elementary step CH3C(CH)CH3* → CH3C(C)CH3* + H* on β-Mo2N(001) (Mo/N termination) / rev-vdW-DF2 (remark: not checked against measurements) / ΔEr (each adsorbed species calculated separately): -0.48 eV
bare Ru(0001) slab, reaction Hf(OtBu)4 → Hf(OtBu)3* + OtBu* (Hf(OtBu)4 = tetrakis(tert-butoxo)hafnium), 1.57 nm² supercell / RPBE//r2SCAN+rVV10 (remark: not checked against measurements) / reaction energy before product desorption, relative to the separated reactants, with the surface annealed: 1.57 eV
NH2/OH/NH-terminated amorphous Si2N2O (1.7, 3.4 and 3.4 groups/nm², respectively), reaction N-H* + Si3H8 → N-SiH(SiH3)2* + H2, 1.18 nm² supercell / optB88-vdW//r2SCAN+rVV10 (remark: not checked against measurements; its edge-sharing tetrahedra may be unusually reactive; one patch of a glass that a learned potential made; the slab has a lower form) / E(adsorbed products) − E(separated reactants): -0.85 eV / E(separated products) − E(separated reactants): -0.79 eV / reaction energy for desorption of the gaseous product: 0.06 eV
the reaction Mo(EtCp)* + O* → Mo(cyclo[C(CH2CH2)CHCHCHCH])* + OH* on Mo(110) / r2SCAN+rVV10//rev-vdW-DF2 (remark: this method puts whole depositions too far uphill) / ΔEr (each adsorbed species calculated separately): 0.62 eV
Ti(CH3)I3 dissociation into TiI3 and CH3 on the Al-terminated (110) surface of γ-TiAl / optB88-vdW//rev-vdW-DF2 (remark: this method puts whole depositions too far uphill) / ΔEr (each adsorbed species calculated separately): 0.17 eV
formation of EtCp_ads and H_ads from EtCpH_ads on the Co(0001) slab, EtCpH: 1-ethylcyclopentadiene / RPBE//rev-vdW-DF2 (remark: not checked against measurements) / ΔEr (each adsorbed species calculated separately): -0.60 eV
CH3C(O)CC(CH3)O(ads) → CH3C(C)O(ads) + CH3CO(ads) on Ir(111) / rev-vdW-DF2 (remark: not checked against measurements) / ΔEr (each adsorbed species calculated separately): -0.19 eV
amorphous Al2O3 film surface with an areal OH density of 7.2/nm², reaction OH* + HCOOH → O2CH* + H2O, 1.11 nm² supercell / rev-vdW-DF2//r2SCAN+rVV10 (remark: not checked against measurements; one patch of a glass that a learned potential made; the slab has a lower form) / E(adsorbed products) − E(separated reactants): -1.11 eV